Be-Ge co-doped h-BN-like GaN (25% Be, 25% Ge of cation sites), constrained to be planar, zero stress, one Ga24Be12Ge12N48 special quasirandom structure (SQS)
functional: r²SCAN+rVV10
mean Bader charge of Ga: 1.69 e
mean Bader charge of Be: 1.74 e
mean Bader charge of Ge: 2.08 e
mean Bader charge of N: -1.80 e

In-Ga-Zn oxide (amorphous, 1:3:6 metal atomic ratio), Zn atom (bonded to 4 O; 3.69 Å from the defect) at an O vacancy holding two H (charge +2; as one H on metal and a hydroxyl; the missing O was bonded to 4 Zn; nearest metals Zn at 1.8 Å, Zn at 2.1 Å, Zn at 2.7 Å, Zn at 2.9 Å and Ga at 3.5 Å)
functional: LAK on r²SCAN geometries
remark: such values missed their lab check; a learned potential made the glass
quadrupole coupling C_Q of ⁶⁷Zn: 27.2 MHz

AlH3(N(CH3)3) adsorbed on Al-terminated D023-ZrAl3(110)
functional: rev-vdW-DF2
remark: this method missed its lab check on binding energies; some starts fell apart, so it may be short-lived
harmonic free energy of adsorption at 10 Pa (200 °C): -0.40 eV
harmonic free energy of adsorption at 10 Pa (300 °C): -0.13 eV
harmonic free energy of adsorption at 10 Pa (400 °C): 0.14 eV

surface reaction Si2Cl6(ads) → 2 SiCl3(ads) on Si-terminated tetragonal MoSi2(112) with 9.7 O per nm² coadsorbed, 1.24 nm² of surface per periodic cell
functional: harmonic transition-state theory on optB88-vdW//rev-vdW-DF2
remark: the same calculation in rev-vdW-DF2 missed its lab check on clean surfaces' barriers; the surface itself rearranges; the layer rearranges into a lower form than its reference; counts from the reactant's rearranged layer; the top may be too high, as its layer is in a higher form than the reactant's; the search may have missed a lower arrangement of the layer; may include a further rebuilding of the surface; a lower path may have been missed; only an estimate, as no saddle converged; may be too fast, as any rise to the separated fragments isn't counted
log10 of the forward rate constant in s⁻¹ (200 °C): -7.6
log10 of the forward rate constant in s⁻¹ (300 °C): -4.2
log10 of the forward rate constant in s⁻¹ (400 °C): -1.7

(111)-oriented BaTiO3/CaTiO3 perovskite superlattice, 2/2 cation-layer sequence, fully relaxed, R3 symmetry, pseudocubic axes in ascending order a ≤ b ≤ c
functional: DFT-LDA
remark: not checked against measurements
mean polar displacement of Ti along a: 0.077 Å
mean polar displacement of Ti along b: 0.077 Å
mean polar displacement of Ti along c: 0.077 Å

reaction chd* → cyclo[CH2CHCHCHCHCH]* + H* on Ir(111) precovered with 2.5 Me-amd per nm², 1.61 nm² cell, Me-amd: N,N'-dimethylacetamidinate, chd: 1,3-cyclohexadiene
functional: r²SCAN+rVV10//rev-vdW-DF2
remark: the same calculation in rev-vdW-DF2 missed its lab check on clean surfaces' barriers; the clean surface's cell may differ in width
energy of the transition state less that on the clean surface, both relative to the gas: 1.17 eV

θ-TaN(0001), with a full layer of NH in the places of the next N, reaction N-H* + MoO2Cl2 → N-MoO2Cl* + HCl (first ligand exchange), cell cross-section 0.89 nm² parallel to the surface
functional: RPBE//r²SCAN+rVV10
remark: not checked against measurements; its electronic state is in doubt
reaction energy (from the separated reactants to the separated products): 0.01 eV

adsorbate-free Pt(111), C atom (in C2H6In; bonded to 3 H and In; one of 2 alike) of the adsorbed product of the step InMe3 → InMe2* + Me*, coverage 0.94 × 10¹⁴ cm⁻²
functional: r²SCAN on r²SCAN+rVV10 geometries
remark: the program warned about the relaxation's electronic state; the product may have lower forms
Bader charge of C (ground state): -0.41 e
Bader charge of C (with the core hole, counting its charge): -1.21 e
adsorbate's gain of Bader electrons with the core hole (which overstates the charge transfer): 0.52

clean C54 TiSi2(001) surface, O atom (bonded to C, and to Ti of the surface) of intact adsorbed Mo(CO)6, coverage 0.64 × 10¹⁴ cm⁻²
functional: r²SCAN+rVV10
remark: the thin slab distorts; the surface is metastable, as it has a lower form; at best metastable, as a reacted form is lower
bond length O-C: 1.20 Å
bond length O-Ti (to the surface): 2.18 Å
height above the adsorbate-free surface's top heavy atom: 2.2 Å

(10-14) surface of MgCl2, ligand transfer Cl* + HI → I* + HCl, which hands I to a top Mg atom (originally bonded to 5 Cl), simulation cell with a 1.56 nm² cross-section parallel to the surface
functional: HSE06-D3(BJ)//r²SCAN+rVV10
remark: not checked against measurements
adsorption energy before reaction (negative if bound): -0.39 eV
reaction energy (from the separated reactants to the separated products): -0.03 eV
reaction energy (from the separated reactants to the adsorbed products, before desorption): 0.20 eV

reactant complex of the gas-phase ligand exchange Ir(Me-amd)(CO)2 + AlCl3 → IrCl(CO)2 + Al(Me-amd)Cl2, singlet; Me-amd: N,N'-dimethylacetamidinate
functional: PW6B95-D3(BJ)//ωB97X-D3(BJ)
remark: not checked against measurements
enthalpy at 298 K relative to the separated reactants: -158.5 kJ/mol

Zr4Al3 [P6/mmm, No. 191], vacancy–nitrogen complex (v_Al–N_i)
functional: PBEsol + defect scattering theory
remark: not checked against measurements
residual resistivity in the dilute limit (averaged over directions): 40.5 μΩ cm per at.%

a single B adatom on Rh(110)
functional: transition-state theory on r²SCAN+rVV10 with PBEsol's prefactor
remark: this method missed its lab check on barriers; the slab's magnetism may be an artefact
rate per path of hopping in the second easiest direction (25 °C): 6.1e-10 s⁻¹
rate per path of hopping in the second easiest direction (100 °C): 1.7e-05 s⁻¹
rate per path of hopping in the second easiest direction (250 °C): 2.0 s⁻¹
rate per path of hopping in the second easiest direction (400 °C): 1300 s⁻¹

tetragonal germanium dioxide, nickel dopant on a germanium site, net magnetization 1 μB (q = -1), 2 μB (q = -2)
functional: r²SCAN
remark: such barriers missed their lab check, and real ones can be far lower
classical capture barrier from the configuration-coordinate curves (electron capture at charge -1): 0.01 eV
Marcus capture barrier (electron capture at charge -1): 0.01 eV
classical capture barrier from the configuration-coordinate curves (hole capture at charge -2): 0.24 eV
Marcus capture barrier (hole capture at charge -2): 0.19 eV

subsurface F_i beneath Al/Ru-terminated RuAl(110), 4 F* per cell, areal density 5.3 nm⁻², weakest-binding one moved to its minimum-energy site 2.15–4.3 Å under the surface, other F* staying adsorbed
functional: r²SCAN+rVV10 on rescaled rev-vdW-DF2 geometries
remark: the same calculation in rev-vdW-DF2 missed its lab check on pure metals; the slab may have a lower magnetic state; metastable, as a structure with a displaced host atom lies over 1 eV lower
energy relative to F on the surface: 3.93 eV

substitutional tungsten on the molybdenum sublattice of an unsupported 2H-MoS2 monolayer at 2% tensile biaxial strain
functional: r²SCAN+rVV10
remark: a lower bound, as the guest's own compounds aren't counted; not checked against measurements
formation energy when neutral (Mo-rich, with W from bcc W): 0.21 eV
formation energy when neutral (S-rich, with W from bcc W): -2.53 eV

amorphous TiSi2O6 network, one He atom
functional: PBE0-D3(BJ) on r²SCAN+rVV10 geometries
remark: not checked against measurements; a learned potential made the glass
barrier to permeation (highest point of the easiest path through the glass, relative to the free gas, median over 5 cells): 0.25 eV

a-GaZnO (Ga:Zn = 1:2), O atom (neighbours Zn at 1.95 Å (which has 4 O), Zn at 2.00 Å (4 O), Ga at 2.04 Å (4 O), Zn at 2.05 Å (4 O); 2.57 Å from the defect) at interstitial H (charge -1; as H on metal; nearest metals Ga at 1.7 Å, Zn at 1.7 Å, Ga at 2.6 Å, Zn at 2.9 Å and Zn at 3.3 Å)
functional: r²SCAN
remark: such values missed their lab check; a learned potential made the glass; usually not the lowest form at this charge
quadrupole coupling C_Q of ¹⁷O: 2.87 MHz
field-gradient asymmetry η: 0.36

bare Si(100), with buckled dimers (p(2×2)), C atom (bonded to 3 H and C; one of 4 alike) of intact adsorbed SiH3(NiPr2), coverage 0.85 per nm²
functional: r²SCAN ΔSCF on r²SCAN+rVV10 geometries
remark: not checked against measurements; at best metastable, as a reacted form is lower
core-level C 1s binding-energy shift (relative to C bonded to 3 H and C in gaseous SiH3(NiPr2)): -0.38 eV

PhNH2 on bare ZrN(100), adsorbed as the whole molecule, 0.73 per square nanometre
functional: vdW-DF2
shortest bond from adsorbate N to surface Zr: 2.58 Å

Cl on Co sites at the coincidence-matched Ti(0001)/B20 CoSi(001) interface, area per solute 1.15 nm², surface cell ratio 6:15, relative rotation 0°, residual Ti strain 3.4% / -0.5%
functional: r²SCAN
remark: not checked against measurements; an idealized interface, with no sites tried inside the Ti; the partner has distorted; r2SCAN probably overstates its magnetism; a lower, rearranged form isn't counted; the host has moments that may be an artifact; the interface was relaxed in a higher electronic state; the conductor would break within itself first
free-surface segregation energy from a substitutional site in bulk CoSi (negative if bound) (solute on the Ti fracture surface): -9.30 eV

monoclinic hafnium oxide, barium dopant on a hafnium site, charge -1, spin 1/2, about C1 symmetry, nucleus: Ba with 8 O at 2.38 to 3.27 Å, part of the defect, 4.43 Å from the atom with the most spin
functional: PBEsol on HSE06 geometries
remark: this charge is never the stable one; the isotropic part lacks core polarization
isotropic ¹³⁷Ba hyperfine coupling a: 80.7 MHz
axial ¹³⁷Ba hyperfine coupling b (A∥ = a + 2b): 33.6 MHz

beta-silicon nitride, niobium dopant on a silicon site, charge -1, spin 1, about Cs symmetry, nucleus: Si with 4 N at 1.67 to 1.73 Å, 3.18 Å from the atom with the most spin
functional: HSE
remark: the isotropic part lacks core polarization
isotropic ²⁹Si hyperfine coupling a: -16.9 MHz
axial ²⁹Si hyperfine coupling b (A∥ = a + 2b): -1.18 MHz

wurtzite GaN [P63mc], Li on Ga's site next to P on N's site, charge -2, atom: Ga with 3 N at 1.96 Å and 1 P at 2.19 Å, 2.2 Å from the defect
functional: HSE06 ΔSCF on r²SCAN geometries
remark: such values missed their lab check, which had only other elements
core-level Ga 2p binding-energy shift (relative to the perfect crystal): -1.04 eV